DFT results

AlGaAg<sub>2</sub>S<sub>4</sub> (Ama2) was studied in optB88-vdW (remark: doubtful: it includes the strain energy of another functional's geometry), where its total energy with respect to the I-4-ordered phase equals 94.08 meV/atom.

Within SevenNet-0 (machine-learned potential), In2GaAlN4 (I-42m, no. 121) is found to have a total energy with respect to the I-4-ordered phase of 30.77 meV/atom.

zinc thiogallate (ZnGa<sub>2</sub>S<sub>4</sub>) (Ama2) was studied in DFT (PBE), where its total energy with respect to the I-4-ordered phase equals 17.59 meV/atom.

Within rSCAN, cadmium indium telluride (CdIn<sub>2</sub>Te<sub>4</sub>) (Ama2) (remark: doubtful: it includes the strain energy of another functional's geometry) is found to have a total energy with respect to the I-4-ordered phase of 15.06 meV/atom.

TiZrCaSrO<sub>6</sub> (P-42c) was studied in MACE-MPA-0 (machine-learned potential), where its total energy with respect to the I-4-ordered phase equals 13.47 meV/atom.